ordered Ta$_{0.9375}$Nb$_{0.0625}$ [Cmmm] was studied in r²SCAN, where its dip position in the reflection spectrum equals 560 nm and its dip reflectance equals 34 %.